4-cation-layer unsupported (101) slab of anatase TiO2 (space group I41/amd), cell: 2×1, cell area: 39 Å², H2O uptake: 4 per face per cell | r²SCAN+rVV10 (remark: not checked against measurements; these methods wrongly put other TiO2 phases below rutile) | E − E(bulk P42/mnm rutile + free H2O) at 0 K: -224.5 meV per cation | total energy of the uncleaved crystal relative to that of bulk rutile (space group P42/mnm): -4.3 meV per cation